Formula & Space group & Functional & Mean atomic volume [Å³ per atom] \\
\hline
AuGaTe2 & P1 & PET-MAD-S 1.6 (machine-learned potential) & 30.2 \\